When Cs4RuO5 in C2 is calculated with r2SCAN shifted to the HSE06 gap, the computed absorption edge offset above Eg is 0.08 eV, the threshold energy for direct absorption of 10 per micrometer is 3.45 eV, the optical absorption coefficient for vertical transitions at a wavelength of 589 nm is 0.00 per μm and the η_max of an ideal 0.5 μm thick solar cell (direct transitions only) is 6.3 %.
When Sr6Ag2Ga in No. 69 is calculated with DFT-r2SCAN, the mean atoms-in-molecules (AIM) basin volume for Sr is 30.5 Å^3, the mean atoms-in-molecules (AIM) basin volume for Ag is 52.2 Å^3 and the mean atoms-in-molecules (AIM) basin volume for Ga is 51.8 Å^3.
When Rb2AuH3 in C2/c is calculated with DFT-r2SCAN, the computed direct gap Eg,dir with spin-orbit coupling included is 1.40 eV.
When CeCoSi2 in No. 63 is calculated with DFT-r2SCAN, the 44 component of the elastic stiffness tensor in Voigt notation is 92.3 GPa, the 55 component of the elastic stiffness tensor in Voigt notation is 53.5 GPa and the 66 component of the elastic stiffness tensor in Voigt notation is 82.6 GPa.